Calculated properties

An O atom (bonded to 2 In and 1 Ga; 2.43 Å from the defect) at interstitial H (charge -1; as H on metal; nearest metals Zn at 1.6 Å, Zn at 1.7 Å, In at 2.6 Å, In at 2.7 Å and In at 3.5 Å) in non-crystalline In–Ga–Zn oxide with [In]:[Ga]:[Zn] = 3:1:1 was studied in LAK on r2SCAN geometries (remark: such values missed their lab check; a learned potential made the glass; usually not the lowest form at this charge; includes a lasting rearrangement of the glass), where its nuclear quadrupole coupling constant C_Q of ¹⁷O equals 2.67 MHz. Within r²SCAN, an O atom (bonded to 1 In and 2 Ga; 3.35 Å from the defect) at an O vacancy (charge 0; the missing O was bonded to 3 In and 1 Zn; nearest metals Zn at 1.7 Å, In at 1.8 Å, In at 2.6 Å, In at 3.1 Å and In at 3.3 Å) in amorphous InGaZnO₄ generated with a cooling rate of 3 K/ps (remark: such values missed their lab check; a learned potential made the glass) is found to have a nuclear quadrupole coupling constant C_Q of ¹⁷O of 3.99 MHz and an electric field gradient asymmetry parameter of 0.80.